First-principles data

| Crystal | System | Functional | Remark | Result |
|---|---|---|---|---|
| dissociation step Al(N(CH3)2)F_ads → Al(N(CH3)2)_ads + F_ads at the Al/Co-terminated (110) face of CoAl | - | harmonic transition-state theory on rev-vdW-DF2 | this method missed its lab check on barriers | log10 of the forward rate constant in s⁻¹ at 200 °C 3.3; log10 of the forward rate constant in s⁻¹ at 300 °C 5.2; log10 of the forward rate constant in s⁻¹ at 400 °C 6.4; log10 of the reverse rate constant in s⁻¹ at 300 °C, per site at unit coverages 11.7 |
| (Mg, Si)-codoped w-AlN with Mg on 8.33% and Si on 8.33% of cation sites | (0001) film at +1% biaxial strain, one quasi-random Al40Mg4Si4N48 cell | r²SCAN+rVV10 | - | effective coordination number of Al 3.9; average length of bonds to Al 1.895 angstrom; effective coordination number of Mg 4.0; average length of bonds to Mg 2.036 angstrom; effective coordination number of Si 3.9; average length of bonds to Si 1.787 angstrom |